Simulation summary

[PET-MAD-S 1.6 (machine-learned potential)] Ga2PAs (P3m1), (11-20) surface, 7.8 Å film: surface energy = 0.67 J/m²
[PBE] tetragonal Co2EuSi2(101) (I4/mmm, tetragonal), film 7.3 angstroms in thickness: surface energy = 1.73 J/m²
[PBEsol] NbO2 (C2/m), (001) surface, 6.3 Å film: surface energy = 1.02 J/m²
[vdW-DF-cx] monoclinic As4GaIn3(010) (Cm, monoclinic), film 10.6 angstroms in thickness (remark: doubtful: it includes the strain energy of another functional's geometry): surface energy = 0.64 J/m²
[PW91] hexagonal niobium disilicide(0001), film 4.4 angstroms in thickness (remark: doubtful: it includes the strain energy of another functional's geometry): surface energy = 2.05 J/m²
[rigid-ion Morse (force field)] rock-salt zinc oxide(110), film 7.7 angstroms in thickness: surface energy = 1.95 J/m²
[PBE] tetragonal GaLi2PTe(110) (P4/mmm, tetragonal), film 5.1 angstroms in thickness: surface energy = 0.28 J/m²
[r²SCAN] cubic GaMgNi2(110) (Fm-3m, cubic), film 6.2 angstroms in thickness: surface energy = 1.37 J/m²
[r²SCAN] tetragonal Cs2FI(100) (P4/mbm, tetragonal), film 17.4 angstroms in thickness (remark: doubtful: it includes the strain energy of another functional's geometry): surface energy = 0.15 J/m²
[PET-OMAD-S (machine-learned potential)] NbWSi4 (C2/m), (100) surface, 4.0 Å film: surface energy = 2.21 J/m²
[SevenNet-0 (machine-learned potential)] monoclinic GeMoSi5W2(010) (Cm, monoclinic), film 6.8 angstroms in thickness: surface energy = 1.20 J/m²
[MACE-MPA-0+D3(BJ) (machine-learned potential)] tetragonal CaLi4N2(110) (I4_1/amd, tetragonal), film 6.6 angstroms in thickness: surface energy = 1.99 J/m²